Calculations on the reaction CNH2* → NH2* + C* on Si-terminated ZrSi2(021) (axes c < a < b) with harmonic transition-state theory on r2SCAN+rVV10//rev-vdW-DF2 (remark: the same calculation in rev-vdW-DF2 missed its lab check on barriers) yield a log10(k_1/s⁻¹), forward step, T = 200 °C of 8.4, a log10(k_1/s⁻¹), forward step, T = 300 °C of 9.2, a log10(k_1/s⁻¹), forward step, T = 400 °C of 9.9 and a base-10 logarithm of the per-site reverse rate constant in s⁻¹ at 300 °C and unit coverages of -8.0.
With RPBE on rescaled r2SCAN geometries, we obtain for a free-standing 0.63 nm thick (110) film of RuAl [Pm-3m] (3 monolayers, 300 K, transport along [1-10]) (remark: not checked against measurements) a ballistic conductance per width G/W at -0.2 eV relative to the Fermi level of 7.51 G₀/nm, a ballistic conductance per width G/W at -0.1 eV relative to the Fermi level of 7.17 G₀/nm, a ballistic conductance per width G/W at +0.1 eV relative to the Fermi level of 7.23 G₀/nm and a ballistic conductance per width G/W at +0.2 eV relative to the Fermi level of 6.85 G₀/nm.
With r2SCAN meta-GGA, we obtain for Co on Si's site in 4H-SiC [P63mc] (on the hexagonal site of Si, net spin 3 μB at charge 0 and 4 μB at charge -1, in a metastable form at charge 0) (remark: the spin is unsure; this method missed its lab check) an acceptor ionization energy (1−/0) of 0.81 eV and a (1−/0) level's depth below the conduction band minimum of 1.79 eV.
Calculations on a C atom (bonded to 2 H, C and I) of gaseous iodoethane (EtI) (free molecule) with r2SCAN on r2SCAN+rVV10 geometries yield a ground-state Bader charge of C of -0.12 e and a C Bader charge (core-hole state, incl. hole charge) of -1.08 e.
With TASK, we obtain for oxygen vacancy near the interface of germanium (001) with GeO2 (0.1 Å from interface 2 in a-GeO2, coordinated by 2 Ge) (remark: one site in one model; shallow levels aren't counted) a single stable charge state over the full range of E_F in the Ge gap of 0.00 e.
With DFT (PBEsol), we obtain for LaTe3 [Cmcm] (r²SCAN geometry, a < c < b setting) (remark: without dispersion, so weakly bound layers or chains may lie too far apart) a Sharvin conductance per unit area through the (111) plane of 0.391 ×10¹⁵ S/m².
Calculations on Rh on Al's site in zinc-blende AlAs [F-43m] (in the growth that favours it most, with chemical potentials relative to the elements of -1.3 eV for Rh and -1.03 eV for Al) with r2SCAN with HSE06 band edges (remark: not checked against measurements) yield a charge-state +2 formation energy (E_F at the VB maximum) of 1.91 eV, a charge-state 0 formation energy (E_F at the VB maximum) of 2.70 eV, a charge-state -1 formation energy (E_F at the VB maximum) of 4.09 eV, a charge-state -2 formation energy (E_F at the VB maximum) of 6.19 eV, a charge-state -3 formation energy (E_F at the VB maximum) of 8.99 eV and a defect formation energy E^f for a mid-gap Fermi level of 2.70 eV.
Calculations on the reaction Mg-O + HF → Mg-F + H-O of one molecule with one Mg-O bond in MgSiO3 glass (at one 3.05 Å bond picked as typical, with the attacked Mg bonded to 5 O, and the leaving O to 2 Si at angles of 77° and 149° to the bond) with transition-state theory on r2SCAN+rVV10 (remark: not checked against measurements; a learned potential made the glass; other bonds change too; the attacked bond doesn't fully break; no tunnelling or back reaction) yield a decadic logarithm of the kinetic prefactor in s⁻¹ with the zero-point vibrational term at 25 °C of 12.6, a decadic logarithm of the kinetic prefactor in s⁻¹ with the zero-point vibrational term at 400 °C of 12.9 and a decadic logarithm of the kinetic prefactor in s⁻¹ with the zero-point vibrational term at 900 °C of 13.1.
Calculations on the gas-phase dissociative electron attachment e⁻ + Co(acac)2 → Co(acac) + acac⁻ (acac: acetylacetonato) with PBE0-D3(BJ)//ωB97X-D3(BJ) (remark: not checked against measurements) yield a thermodynamic threshold (T = 0 K) of 1.92 eV.
With r2SCAN+rVV10, we obtain for the reaction Hf(NMe2)4 → C8H23HfN4* + H* (by C-H scission; Hf(NMe2)4 = tetrakis(dimethylamido)hafnium) at a full inhibitor layer of methanesulfonic acid (bound by MeSO3H → CH3SO3* + ½ H2; 5.4 per nm²), less one molecule per cell, on bare Cu(111) slab (1.48 nm² surface unit cell) (remark: an unconfirmed saddle; the inhibitors move aside, over an unknown barrier; the reference layer relaxed to a lower form) an atoms-in-molecules (AIM) charge of the reacting Cu atom at the transition state of 0.04 e, an atoms-in-molecules (AIM) charge of the reacting C atom at the transition state of 0.54 e and an atoms-in-molecules (AIM) charge of the reacting H atom at the transition state of -0.13 e.
Calculations on Ba5Sn3 [I4/mcm] (structure optimized with r2SCAN) with DFT (PBEsol) yield a resistivity–mean free path product for transport along a, constant-λ approximation of 82.9 ×10⁻¹⁶ Ω m², a resistivity–mean free path product for transport along c, constant-λ approximation of 240 ×10⁻¹⁶ Ω m² and a resistivity scaling figure of merit ρλ (constant-λ approximation, from orientation-averaged σ) of 106 ×10⁻¹⁶ Ω m².
Calculations on the reaction Ru(CH2CHCHCH2)(PhEt)* → Ru(CH2CHCHCH2)* + PhEt* on Ru(0001) precovered with 3.8 NH per nm² (1.59 nm² cell, PhEt: ethylbenzene) with RPBE//rev-vdW-DF2 (remark: the top lies below the separated reactants or products) yield a TS energy vs. gas-phase reactant of 0.99 eV.